DFT results

hybrid DFT (HSE06) predicts that a tantalum substitutional on zirconium in PZT 50/50 (space group R3m) (remark: this charge state isn't settled) has a shortest Ta–O bond length, q = +1 of 1.89 angstrom, an off-centre displacement of the Ta atom at charge +1 of 0.05 angstrom, a shortest Ta–O bond length, q = 0 of 1.87 angstrom and an off-centre displacement of the Ta atom at charge 0 of 0.04 angstrom. DFT (r2SCAN) gives a tantalum interstitial defect in sinoite (disilicon dinitride oxide) a shortest Ta–O bond length, q = +4 of 2.04 angstrom, a shortest Ta–O bond length, q = +3 of 2.08 angstrom, a shortest Ta–O bond length, q = 0 of 2.26 angstrom, a shortest Ta–N bond length, q = -1 of 2.22 angstrom, a shortest Ta–O bond length, q = -2 of 1.90 angstrom and a shortest Ta–N bond length, q = -3 of 2.25 angstrom. DFT (r2SCAN) predicts that a tantalum interstitial defect in ferroelectric LN (space group R3c) has a shortest Ta–O bond length, q = +4 of 1.92 angstrom and a shortest Ta–O bond length, q = +3 of 2.01 angstrom. DFT (r2SCAN) gives Ta on Pb's site in PbZrO3 (space group Pbam) (on the 4h site with 8 O neighbours at a mean 2.73 Å) (remark: this charge state isn't settled) a shortest Ta–O bond length, q = +3 of 1.95 angstrom, an off-centre displacement of the Ta atom at charge +3 of 0.49 angstrom, a shortest Ta–O bond length, q = +2 of 1.98 angstrom, an off-centre displacement of the Ta atom at charge +2 of 0.53 angstrom, a shortest Ta–O bond length, q = +1 of 1.95 angstrom and an off-centre displacement of the Ta atom at charge +1 of 1.32 angstrom. hybrid DFT (HSE06) predicts that interstitial Ta in ZnInGaO4 (space group R3m) (remark: this charge state isn't settled) has a shortest Ta–O bond length, q = +3 of 1.91 angstrom. DFT (r2SCAN) predicts that a tantalum substitutional on lanthanum in hexagonal lanthana (space group P-3m1) has a shortest Ta–O bond length, q = -3 of 1.97 angstrom, an off-centre displacement of the Ta atom at charge -3 of 0.46 angstrom, a shortest Ta–O bond length, q = -4 of 1.98 angstrom and an off-centre displacement of the Ta atom at charge -4 of 0.47 angstrom. hybrid DFT (HSE06) gives a tantalum substitutional on titanium in tetragonal perovskite PTO a shortest Ta–O bond length, q = +1 of 1.81 angstrom, an off-centre displacement of the Ta atom at charge +1 of 0.13 angstrom, a shortest Ta–O bond length, q = 0 of 1.83 angstrom and an off-centre displacement of the Ta atom at charge 0 of 0.14 angstrom. DFT (r2SCAN) gives a tantalum interstitial defect in rhombohedral yttrium oxyfluoride a shortest Ta–O bond length, q = +5 of 1.99 angstrom, a shortest Ta–O bond length, q = +3 of 2.20 angstrom, a shortest Ta–O bond length, q = +2 of 2.24 angstrom and a shortest Ta–O bond length, q = +1 of 2.27 angstrom.